Calculated properties

Compound	Space group	Case	Theory	Remark	Result
hafnon (hafnium silicate)	-	Fe dopant on a Hf site, net spin 7 μB at charge +1 and 6 μB at charge 0, in a metastable form at charge 0	DD-r2SCAN	-	E(1+/0) - E_VBM 1.17 eV; E_CBM - E(1+/0) 7.42 eV
2H-molybdenum diselenide	P6_3/mmc	Li dopant on a Mo site	r2SCAN+rVV10 with HSE06 band edges	-	E(1-/2-) - E_VBM 0.87 eV; E_CBM - E(1-/2-) 0.52 eV
beta-Si3N4	P63/m	interstitial Fe, in its lowest form at each charge	HSE06	not checked against measurements	E(1+/0) - E_VBM 4.70 eV; pressure coefficient of ε(+1/0) − E_V -3 meV/GPa; pressure coefficient of E_C − ε(+1/0) 17 meV/GPa
extra Ag atom in ordinary-density amorphous SiO2 built by bond switching	-	mean over cells' lowest sites	HSE06 on r2SCAN geometries	not checked against measurements; the glass is a bond-switching model	E(1+/0) - E_VBM 4.90 eV; E(0/1-) - E_VBM 5.85 eV
W atom dissolved interstitially in amorphous HfAl2O5	-	mean over cells' lowest sites	PBEsol on r2SCAN geometries	not checked against measurements; a learned potential made the glass	E(5+/4+) - E_VBM 1.22 eV; E(4+/3+) - E_VBM 2.42 eV; E(3+/2+) - E_VBM 2.69 eV; E(2+/0) - E_VBM 2.80 eV
MgZn3Se4	P-43m	vanadium dopant on a Mg site, an ordered alloy	r2SCAN with HSE06 band edges	less sure for a partly filled d or f shell; the host's gap may be too narrow; this method missed its lab check	E(1+/0) - E_VBM 1.69 eV; E_CBM - E(1+/0) 0.95 eV
monoclinic HfO2	P21/c	W on Hf's site	HSE06	spin-orbit coupling matters here, and is left out; less sure for a partly filled d or f shell; a charge may not be stable; the host's gap may be too narrow	E(3-/4-) - E_VBM 5.65 eV; E_CBM - E(3-/4-) 0.07 eV
wurtzite gallium nitride	-	Ir dopant on a Ga site, in its lowest form at each charge	r²SCAN	not checked against measurements	E(2+/1+) - E_VBM 0.97 eV; pressure coefficient of ε(+2/+1) − E_V -7 meV/GPa; pressure coefficient of E_C − ε(+2/+1) 43 meV/GPa
BiSbTe3	P2/m	Pd on Sb's site, an ordered alloy	DD-RSH-CAM + a hydrogenic model with r2SCAN's band mass	an unsure finite-size correction; spin-orbit coupling matters here, and is left out; less sure for a partly filled d or f shell; this method missed its lab check	E(0/1-) - E_VBM 0.00 eV; E_CBM - E(0/1-) 0.47 eV
cubic gallium phosphide	-	vanadium dopant on a Ga site, net spin 2 μB at charge 0 and 3 μB at charge -1	HSE06	-	E(0/1-) - E_VBM 1.60 eV; E_CBM - E(0/1-) 0.65 eV
CuAu-I ordered InGaAs2	-	Fe dopant on a Ga site, net spin 5 μB at charge 0 and 4 μB at charge -1	HSE06	-	E(0/1-) - E_VBM 0.21 eV; E_CBM - E(0/1-) 0.42 eV
HZO (HfZrO4)	P2_1	Ce dopant on a Hf site, an ordered alloy	r2SCAN with HSE06 band edges	less sure for a partly filled d or f shell; the host's gap may be too narrow; not checked against measurements	E(0/1-) - E_VBM 3.70 eV; E_CBM - E(0/1-) 2.00 eV
C	Fd-3m	Pt on C's site, net spin 3 μB at charge -1 and 2 μB at charge -2	r²SCAN	one charge would lose its carrier to a band; this method missed its lab check	E(1-/2-) - E_VBM 4.71 eV; E_CBM - E(1-/2-) -0.35 eV
4H-silicon carbide	-	antisite Si on the C sublattice complexed with H in an interstitial position, on the quasi-cubic site of C, net spin 1 μB at charge 0 and 0 μB at charge -1, in a metastable form at charge 0	HISS	one charge is never the lowest (negative U); this method missed its lab check	E(0/1-) - E_VBM 1.74 eV; E_CBM - E(0/1-) 1.94 eV
ZnTe	F-43m	Sb on Zn's site, net spin 1 μB at charge +2 and 0 μB at charge +1	HISS	this method missed its lab check	E(2+/1+) - E_VBM 0.28 eV; E_CBM - E(2+/1+) 2.35 eV
tetragonal SrTiO3	I4/mcm	Mo on Ti's site, net spin 0 μB at charge +2 and 1 μB at charge +1	HSE06	depends on the cell's size; may include a distortion of the host itself	E(2+/1+) - E_VBM 2.53 eV; E_CBM - E(2+/1+) 0.83 eV
diamond cubic Si	Fd-3m	B on Si's site next to S on Si's site, net spin 0 μB at charge +1 and 1 μB at charge 0	HSE06	-	E(1+/0) - E_VBM 0.85 eV; E_CBM - E(1+/0) 0.29 eV
rhombohedral perovskite lanthanum aluminate	-	Mo in an interstitial position	HSE06	a lower state may be missing; less sure for a partly filled d or f shell; r2SCAN misplaces the host's 4f levels; the host's gap may be too narrow; this method missed its lab check	E(2+/1+) - E_VBM 3.10 eV; E_CBM - E(2+/1+) 2.38 eV; E(1+/0) - E_VBM 3.78 eV; E_CBM - E(1+/0) 1.70 eV; E(0/1-) - E_VBM 4.71 eV; E_CBM - E(0/1-) 0.77 eV
PZT 50/50 (Pb2ZrTiO6)	R3m	Co in an interstitial position	DD-RSH-CAM	a lower state may be missing; less sure for a partly filled d or f shell; this method missed its lab check	E(5+/3+) - E_VBM 0.30 eV; E_CBM - E(5+/3+) 4.11 eV; E(3+/2+) - E_VBM 1.10 eV; E_CBM - E(3+/2+) 3.32 eV; E(2+/1-) - E_VBM 3.46 eV; E_CBM - E(2+/1-) 0.95 eV
alpha-Al2O3	R-3c	Nb on Al's site, net spin 1 μB at charge +1 and 2 μB at charge 0	r²SCAN	this method missed its lab check	E(1+/0) - E_VBM 3.99 eV; E_CBM - E(1+/0) 3.16 eV
alpha-quartz GeO2	P3121	S on O's site, net spin 0 μB at charge +2 and 1 μB at charge +1, in a metastable form at charge +2	HISS	the same atoms are lower as another defect; this method missed its lab check	E(2+/1+) - E_VBM 1.63 eV; E_CBM - E(2+/1+) 5.29 eV
A-lanthanum oxide	-	C dopant on a La site, net spin 0 μB at charge -1 and 1 μB at charge -2, in a metastable form at charge -1	DD-r2SCAN	it has rearranged away from the named sites; one charge is never the lowest (negative U); the same atoms are lower as another defect	E(1-/2-) - E_VBM 4.83 eV; E_CBM - E(1-/2-) 1.20 eV
tetragonal rutile tin dioxide	-	Ni dopant on a Sn site, in its lowest form at each charge	r²SCAN	the spin is unsure; not checked against measurements	E(1-/2-) - E_VBM 1.53 eV; pressure coefficient of ε(-1/-2) − E_V 31 meV/GPa; pressure coefficient of E_C − ε(-1/-2) 23 meV/GPa
cubic gallium antimonide	-	Br dopant on a Sb site	r2SCAN+rVV10 with HSE06 band edges	an unsure finite-size correction; not converged with the cell's size; spin-orbit coupling matters here, and is left out	E(1+/0) - E_VBM 0.78 eV; E_CBM - E(1+/0) 0.10 eV